Simulation summary

Q: What does r2SCAN+rVV10 give for Sr2CaSnS4 in P2/m?
A: The EFG V_zz (Ca) is 0.25 ×10²¹ V/m², the asymmetry parameter of the electric field gradient at Ca is 0.39, the Ca quadrupolar coupling constant C_Q (absolute value) is 0.244 MHz, the highest pure quadrupole resonance frequency of calcium is 0.052 MHz, the EFG V_zz (Sn) is 0.24 ×10²¹ V/m² and the asymmetry parameter of the electric field gradient at Sn is 0.18.

Q: What does r2SCAN+U give for ZnFeTi(PO4)3 in R3c, no. 161?
A: The EFG V_zz (Ti) is 0.31 ×10²¹ V/m², the asymmetry parameter of the electric field gradient at Ti is 0.00, the Ti quadrupolar coupling constant C_Q (absolute value) is 1.84 MHz, the highest pure quadrupole resonance frequency of titanium is 0.393 MHz, the EFG V_zz (P) is 1.89 ×10²¹ V/m² and the asymmetry parameter of the electric field gradient at P is 0.67.

Q: What does r2SCAN+rVV10 give for C15H15F2NO3 in P-1, no. 2?
A: The EFG V_zz (N) is -7.45 ×10²¹ V/m², the asymmetry parameter of the electric field gradient at N is 0.13, the N quadrupolar coupling constant C_Q (absolute value) is 3.68 MHz and the highest pure quadrupole resonance frequency of nitrogen is 2.88 MHz.

Q: What does r2SCAN+U give for KBa2CoO4 in I4/mmm, no. 139?
A: The EFG V_zz (K) is 7.60 ×10²¹ V/m², the asymmetry parameter of the electric field gradient at K is 0.00, the K quadrupolar coupling constant C_Q (absolute value) is 11.1 MHz, the highest pure quadrupole resonance frequency of potassium is 5.54 MHz, the EFG V_zz (Ba) is -4.07 ×10²¹ V/m² and the asymmetry parameter of the electric field gradient at Ba is 0.00.